Simulation summary

- Ba3Sc2TaO9 (space group P-3m1): r2SCAN meta-GGA heat of formation -3.35 eV atom⁻¹
- GaSnF4 (space group C2/m): r2SCAN meta-GGA shortest Ga–F distance 1.85 Å, shortest Sn–F distance 2.12 Å
- BaSrRuO4 (space group I4mm): r2SCAN meta-GGA ruthenium site moment 1.10 Bohr magnetons
- K3Ca2UO6 (space group C2/m): r2SCAN+U splitting between the top valence band and the next same-spin band 1.53 eV, E_VBM − E_VBM(opposite spin) 1.44 eV
- Ba2BeP2 (space group Ibam): HSE06 hybrid DFT calculated band gap 1.09 eV
- RbPtIrO6 (space group P312): r2SCAN meta-GGA absolute value of the nuclear quadrupole coupling constant of oxygen 5.33 MHz, highest O NQR frequency 1.52 MHz
- RbCa2Cl5 (space group Immm): r2SCAN+rVV10 shifted to the HSE06 gap lowest photon energy with direct absorption coefficient α_dir ≥ 1 μm⁻¹ 6.53 eV, calculated absorption threshold measured from the band-gap energy 0.29 eV, lowest photon energy with direct absorption coefficient α_dir ≥ 10 μm⁻¹ 7.30 eV, 589 nm absorption coefficient due to k-conserving transitions 0.00 per μm, theoretical maximum power conversion efficiency of a 0.5 μm thick solar cell from direct absorption 0.0 %
- Ca4MgZnGa2 (space group R-3m): r2SCAN meta-GGA heat of formation -0.34 eV atom⁻¹
- GaGeS (space group R-3m): HSE06 hybrid DFT calculated minimum direct energy gap 0.78 eV, calculated band gap with SOC 0.67 eV, calculated minimum direct band gap with spin-orbit coupling 0.67 eV
- Ba3MgZn (space group Cmcm): r2SCAN meta-GGA ε2^inter(0.5 eV) 42, ε2^inter(0.75 eV) 36, ε2^inter(1 eV) 26, ε2^inter(1.25 eV) 17, ε2^inter(1.5 eV) 14, ε2^inter(2 eV) 9.3
- C15H19NO2 (space group P-1): HSE06 hybrid DFT calculated minimum direct energy gap 5.74 eV, calculated band gap with SOC 5.74 eV
- ScSnH (space group P-6m2), 119Sn Mössbauer spectrum: r2SCAN meta-GGA Sn IS vs. CaSnO3 or SnO2 2.23 mm/s, nuclear quadrupole splitting of Sn 2.65 mm/s, principal component of the electric field gradient at the tin site -32.0 ×10²¹ V/m², Sn quadrupolar asymmetry parameter ηQ 0.00